Computed values

AuPt₂Zn₃ (P4/mmm, #123) was studied in PBEsol, where its B0 equals 176 GPa.

A S substitutional on N (next to 2 Hf, 2 Ta and 2 Zr) in HfN₆Ta₂Zr₃ (Cm, #8) (on 1 of 18 sublattice sites) was studied in MACE-MPA-0 (machine-learned potential), where its substitution energy equals 2.18 eV.